Computed values

With PBEsol, we obtain for HfSnS4 (space group P-4m2) an atomic volume of 21 A^3/atom.